DFT results

Task: estimate the PBE result for ordered Hf0.5Zr0.5O2 (Pc) (+1.5% biaxial strain in the (001) plane) (remark: doubtful).
Answer: electron effective mass 1.64 m_0